- pristine ruthenium (0001) substrate, surface Ru atom (bonded to 9 Ru, and to B of the adsorbate; level with the adsorbate-free surface's top heavy atom) beside reacted BCl3 (split into BCl2 (on Ru) and Cl (on Ru)), adsorbed at an areal density of 0.99/nm²: PBEsol ΔSCF on r2SCAN+rVV10 geometries (remark: its lab check passed, but had no case like this; other products may be lower) Ru 3d5/2 XPS peak position on a Fermi-referenced binding-energy scale calibrated with one measured line 279.60 eV, Ru 3d5/2 binding energy shift relative to the substrate peak -0.40 eV